First-principles data

nickel substituted for silicon at the (110) twin boundary in MnP-structured NiSi, one antisite atom per 0.68 nm²
functional: RPBE
remark: not checked against measurements
E_seg at the most stable segregation site, relative to a substitutional site in bulk NiSi (negative if bound): -0.93 eV

Ni substituting for Si at the coincidence interface of Pnma NiSi(010) with Ta-terminated WC-type TaN(0001), antisite on the Si sublattice at 1.0 Å from the interfacial plane, 1.42 nm² per antisite, 5:19 supercell matching, rotation 7.4°, in-plane strain in TaN of 3.5% and -3%
functional: r2SCAN
remark: not checked against measurements; an idealized interface, with no sites tried inside the TaN
ΔE_seg from a substitutional site in bulk NiSi (negative = attractive): -1.37 eV

Ni substituting for Si at the coincidence interface of Pnma NiSi(010) with two sheets of graphene, substituting for Si 3.0 Å from the interface plane, one antisite atom per 1.13 nm², matched at 4:21 surface cells, rotated by 12.6°, graphene strained by 2.4% and 1%
functional: r²SCAN+rVV10
remark: not checked against measurements; an idealized interface, with no sites tried inside the graphene; the antisite atom relaxes over 1 Å off that site
ΔE_seg from a substitutional site in bulk NiSi (negative = attractive): -0.81 eV